Si$_{2}$Cl$_{6}$ surface species on a TaSi$_{2}$(10$\bar{1}$2) slab with silicon termination was studied in detailed balance with unit sticking on optB88-vdW//rev-vdW-DF2 (remark: the same calculation in rev-vdW-DF2 missed its lab check on binding energies), where its base-10 logarithm of the desorption rate constant in s⁻¹ at 200 °C equals 10.6, its base-10 logarithm of the desorption rate constant in s⁻¹ at 300 °C equals 11.6 and its base-10 logarithm of the desorption rate constant in s⁻¹ at 400 °C equals 12.3.

Within detailed balance with unit sticking on r2SCAN+rVV10//rev-vdW-DF2, CH$_{2}$CHCCH/MoSi$_{2}$(10$\bar{1}$1) (hexagonal phase, Si termination) (remark: the same calculation in rev-vdW-DF2 missed its lab check on binding energies) is found to have a base-10 logarithm of the desorption rate constant in s⁻¹ at 200 °C of -21.6, a base-10 logarithm of the desorption rate constant in s⁻¹ at 300 °C of -14.3 and a base-10 logarithm of the desorption rate constant in s⁻¹ at 400 °C of -9.2.

Al(CH3CH(CH2)CH3)2(CH2CHCH2) adsorbed on Al/Co-terminated CoAl(110) was studied in detailed balance with unit sticking on optB88-vdW//rev-vdW-DF2 (remark: the same calculation in rev-vdW-DF2 missed its lab check on binding energies; a bond is so stretched that an adsorbate may be little more than its pieces; the program warned about an electronic state; some starts fell apart, so it may be short-lived), where its base-10 logarithm of the desorption rate constant in s⁻¹ at 200 °C equals -13.2, its base-10 logarithm of the desorption rate constant in s⁻¹ at 300 °C equals -7.5 and its base-10 logarithm of the desorption rate constant in s⁻¹ at 400 °C equals -3.6.

Within detailed balance with unit sticking on rev-vdW-DF2, Al(EtCp) adsorbed on Al-terminated RuAl(100) (remark: this method missed its lab check on binding energies) is found to have a base-10 logarithm of the desorption rate constant in s⁻¹ at 200 °C of 8.0, a base-10 logarithm of the desorption rate constant in s⁻¹ at 300 °C of 9.7 and a base-10 logarithm of the desorption rate constant in s⁻¹ at 400 °C of 10.8.

Within detailed balance with unit sticking on rev-vdW-DF2, POF$_{3}$* on Co(0001) (remark: this method missed its lab check on binding energies; some starts fell apart, so it may be short-lived) is found to have a base-10 logarithm of the desorption rate constant in s⁻¹ at 200 °C of 12.6, a base-10 logarithm of the desorption rate constant in s⁻¹ at 300 °C of 13.0 and a base-10 logarithm of the desorption rate constant in s⁻¹ at 400 °C of 13.3.

SiF$_{3}$I surface species on a Mo$_{3}$Si(110) slab with silicon termination was studied in detailed balance with unit sticking on rev-vdW-DF2 (remark: this method missed its lab check on binding energies), where its base-10 logarithm of the desorption rate constant in s⁻¹ at 200 °C equals 11.5, its base-10 logarithm of the desorption rate constant in s⁻¹ at 300 °C equals 12.2 and its base-10 logarithm of the desorption rate constant in s⁻¹ at 400 °C equals 12.7.

Within detailed balance with unit sticking on r2SCAN+rVV10//rev-vdW-DF2, AlCpI2 adsorbed on Al-terminated Al3Ta(110) (remark: the same calculation in rev-vdW-DF2 missed its lab check on binding energies) is found to have a base-10 logarithm of the desorption rate constant in s⁻¹ at 200 °C of -8.8, a base-10 logarithm of the desorption rate constant in s⁻¹ at 300 °C of -4.2 and a base-10 logarithm of the desorption rate constant in s⁻¹ at 400 °C of -1.0.

Within detailed balance with unit sticking on r2SCAN+rVV10//rev-vdW-DF2, CH$_{2}$CCH$_{2}$* on Mo(321) (remark: the same calculation in rev-vdW-DF2 missed its lab check on binding energies) is found to have a base-10 logarithm of the desorption rate constant in s⁻¹ at 200 °C of -18.5, a base-10 logarithm of the desorption rate constant in s⁻¹ at 300 °C of -12.2 and a base-10 logarithm of the desorption rate constant in s⁻¹ at 400 °C of -7.8.

RhCl3 adsorbed on Rh(211) was studied in detailed balance with unit sticking on rev-vdW-DF2 (remark: this method missed its lab check on binding energies; some starts fell apart, so it may be short-lived), where its base-10 logarithm of the desorption rate constant in s⁻¹ at 200 °C equals -47.2, its base-10 logarithm of the desorption rate constant in s⁻¹ at 300 °C equals -35.8 and its base-10 logarithm of the desorption rate constant in s⁻¹ at 400 °C equals -27.9.

Within detailed balance with unit sticking on optB88-vdW//rev-vdW-DF2, CH3NHCHCH2 adsorbed on Ru(0001) (remark: the same calculation in rev-vdW-DF2 missed its lab check on binding energies) is found to have a base-10 logarithm of the desorption rate constant in s⁻¹ at 200 °C of -2.1, a base-10 logarithm of the desorption rate constant in s⁻¹ at 300 °C of 1.5 and a base-10 logarithm of the desorption rate constant in s⁻¹ at 400 °C of 4.0.

Within detailed balance with unit sticking on optB88-vdW//rev-vdW-DF2, CH$_{3}$CH$_{2}$CH$_{2}$CH$_{3}$ adsorbed on the (131) surface of C54-phase TiSi$_{2}$ with mixed Si/Ti termination (lattice parameters a < b < c) (remark: the same calculation in rev-vdW-DF2 missed its lab check on binding energies) is found to have a base-10 logarithm of the desorption rate constant in s⁻¹ at 200 °C of 8.6, a base-10 logarithm of the desorption rate constant in s⁻¹ at 300 °C of 9.9 and a base-10 logarithm of the desorption rate constant in s⁻¹ at 400 °C of 10.9.

H$_{2}$O* on Pt(111) was studied in detailed balance with unit sticking on r2SCAN+rVV10//rev-vdW-DF2 (remark: the same calculation in rev-vdW-DF2 missed its lab check on binding energies), where its base-10 logarithm of the desorption rate constant in s⁻¹ at 200 °C equals 9.5, its base-10 logarithm of the desorption rate constant in s⁻¹ at 300 °C equals 10.3 and its base-10 logarithm of the desorption rate constant in s⁻¹ at 400 °C equals 10.8.

Within detailed balance with unit sticking on r2SCAN+rVV10//rev-vdW-DF2, CH$_{2}$CO* on Ir(211) (remark: the same calculation in rev-vdW-DF2 missed its lab check on binding energies) is found to have a base-10 logarithm of the desorption rate constant in s⁻¹ at 200 °C of -8.5, a base-10 logarithm of the desorption rate constant in s⁻¹ at 300 °C of -4.1 and a base-10 logarithm of the desorption rate constant in s⁻¹ at 400 °C of -1.1.

Within detailed balance with unit sticking on optB88-vdW//rev-vdW-DF2, Rh(Me-amd)(CO)2 adsorbed on Si-terminated MnP-type RhSi(011) (axes b < a < c) (Me-amd: N,N'-dimethylacetamidinate) (remark: the same calculation in rev-vdW-DF2 missed its lab check on binding energies; some starts fell apart, so it may be short-lived) is found to have a base-10 logarithm of the desorption rate constant in s⁻¹ at 200 °C of -17.7, a base-10 logarithm of the desorption rate constant in s⁻¹ at 300 °C of -11.1 and a base-10 logarithm of the desorption rate constant in s⁻¹ at 400 °C of -6.6.

SiHF$_{3}$ surface species on a NbSi$_{2}$(10$\bar{1}$2) slab with silicon termination was studied in detailed balance with unit sticking on rev-vdW-DF2 (remark: this method missed its lab check on binding energies; some starts fell apart, so it may be short-lived), where its base-10 logarithm of the desorption rate constant in s⁻¹ at 200 °C equals 13.1, its base-10 logarithm of the desorption rate constant in s⁻¹ at 300 °C equals 13.4 and its base-10 logarithm of the desorption rate constant in s⁻¹ at 400 °C equals 13.5.

Al(C$_{2}$H$_{5}$)Cl$_{2}$ surface species on an Al$_{3}$Ti(110) slab with aluminum termination was studied in detailed balance with unit sticking on r2SCAN+rVV10//rev-vdW-DF2 (remark: the same calculation in rev-vdW-DF2 missed its lab check on binding energies), where its base-10 logarithm of the desorption rate constant in s⁻¹ at 200 °C equals -2.3, its base-10 logarithm of the desorption rate constant in s⁻¹ at 300 °C equals 1.2 and its base-10 logarithm of the desorption rate constant in s⁻¹ at 400 °C equals 3.5.

Within detailed balance with unit sticking on r2SCAN+rVV10//rev-vdW-DF2, SiH3Br adsorbed on Si-terminated ZrSi2(021) (axes c < a < b) (remark: the same calculation in rev-vdW-DF2 missed its lab check on binding energies) is found to have a base-10 logarithm of the desorption rate constant in s⁻¹ at 200 °C of 10.9, a base-10 logarithm of the desorption rate constant in s⁻¹ at 300 °C of 11.8 and a base-10 logarithm of the desorption rate constant in s⁻¹ at 400 °C of 12.3.

RuF3 adsorbed on Ru/Si-terminated CsCl-type RuSi(110) was studied in detailed balance with unit sticking on rev-vdW-DF2 (remark: this method missed its lab check on binding energies), where its base-10 logarithm of the desorption rate constant in s⁻¹ at 200 °C equals -21.9, its base-10 logarithm of the desorption rate constant in s⁻¹ at 300 °C equals -14.7 and its base-10 logarithm of the desorption rate constant in s⁻¹ at 400 °C equals -9.6.

CH$_{3}$NC(CH$_{3}$)NCH$_{2}$/θ-CuAl$_{2}$(001) (Al-terminated) was studied in detailed balance with unit sticking on r2SCAN+rVV10//rev-vdW-DF2 (remark: the same calculation in rev-vdW-DF2 missed its lab check on binding energies), where its base-10 logarithm of the desorption rate constant in s⁻¹ at 200 °C equals -20.6, its base-10 logarithm of the desorption rate constant in s⁻¹ at 300 °C equals -13.7 and its base-10 logarithm of the desorption rate constant in s⁻¹ at 400 °C equals -8.9.

Within detailed balance with unit sticking on r2SCAN+rVV10//rev-vdW-DF2, CuI* on Cu(111) (remark: the same calculation in rev-vdW-DF2 missed its lab check on binding energies) is found to have a base-10 logarithm of the desorption rate constant in s⁻¹ at 200 °C of -16.8, a base-10 logarithm of the desorption rate constant in s⁻¹ at 300 °C of -11.2 and a base-10 logarithm of the desorption rate constant in s⁻¹ at 400 °C of -7.2.

Within detailed balance with unit sticking on r2SCAN+rVV10//rev-vdW-DF2, Al(MeCp)I2 adsorbed on Al/Sc-terminated Al3Sc(111) (remark: the same calculation in rev-vdW-DF2 missed its lab check on binding energies) is found to have a base-10 logarithm of the desorption rate constant in s⁻¹ at 200 °C of -7.5, a base-10 logarithm of the desorption rate constant in s⁻¹ at 300 °C of -3.2 and a base-10 logarithm of the desorption rate constant in s⁻¹ at 400 °C of -0.2.

Within detailed balance with unit sticking on rev-vdW-DF2, IrI₃(ads) on IrAl(110) with Al/Ir termination (remark: this method missed its lab check on binding energies; some starts fell apart, so it may be short-lived) is found to have a base-10 logarithm of the desorption rate constant in s⁻¹ at 200 °C of -43.1, a base-10 logarithm of the desorption rate constant in s⁻¹ at 300 °C of -32.3 and a base-10 logarithm of the desorption rate constant in s⁻¹ at 400 °C of -24.8.

Within detailed balance with unit sticking on rev-vdW-DF2, C$_{2}$H$_{6}$* on Si/Ti-terminated Ti$_{5}$Si$_{3}$(0001) (remark: this method missed its lab check on binding energies; the program warned about an electronic state) is found to have a base-10 logarithm of the desorption rate constant in s⁻¹ at 200 °C of 11.4, a base-10 logarithm of the desorption rate constant in s⁻¹ at 300 °C of 12.0 and a base-10 logarithm of the desorption rate constant in s⁻¹ at 400 °C of 12.3.

HiPr-amd adsorbed on Al/Ni-terminated NiAl(110) (HiPr-amd: N,N'-diisopropylacetamidine) was studied in detailed balance with unit sticking on optB88-vdW//rev-vdW-DF2 (remark: the same calculation in rev-vdW-DF2 missed its lab check on binding energies), where its base-10 logarithm of the desorption rate constant in s⁻¹ at 200 °C equals 3.0, its base-10 logarithm of the desorption rate constant in s⁻¹ at 300 °C equals 5.7 and its base-10 logarithm of the desorption rate constant in s⁻¹ at 400 °C equals 7.6.